First-principles data

Sc₂PdCu₂ (110) (space group I4/mmm), t_film = 11.6 Å
functional: HSE
remark: doubtful: it includes the strain energy of another functional's geometry
surface energy per unit area: 1.3 J/m^2

MgY3Ir3Zn2 (space group Amm2), (010) surface, 6.1 Å film
functional: HSE12s
remark: doubtful: it includes the strain energy of another functional's geometry
surface energy per unit area: 1.5 J/m^2

BaPt₂GeBi (100) (space group P2₁/m), t_film = 4.8 Å
functional: PET-OMAD-S (machine-learned potential)
surface energy per unit area: 0.5 J/m^2

Sc₃ZnN (110) (space group Cmcm), t_film = 6.3 Å
functional: r²SCAN
surface energy per unit area: 1.5 J/m^2